Formula & Symmetry & System & Method & Result \\
\hline
TiNb & - & (110) film, approximately 10 Å thick & DFT (LDA) & average DOS within approximately ±0.2 eV of the Fermi level 1.614 states/eV per atom \\
Zr₂Ti₂VN₅ & I4mm & - & DFT (r2SCAN) & formation enthalpy -1.71 eV/atom \\
Pt5Cu4 & P1 & neutral Pt vacancy (site 2 of 5), 36-atom cell, Pt-rich & DFT-PBEsol & ΔEf 1.42 eV \\
CrIr5 & Cmmm & (010) surface, 17.0 Å film & DFT-PBEsol & magnetization M 0.12 μ_B/atom \\